With r2SCAN+D3(BJ), we obtain for a 2D sheet of triclinic AlIn3Se4 [P1, no. 1] (4 layers) a mean distance to the nearest neighbour of 2.541 Å, a height between the outermost atoms of 17.85 Å and a mean spacing of the layers of 4.865 Å.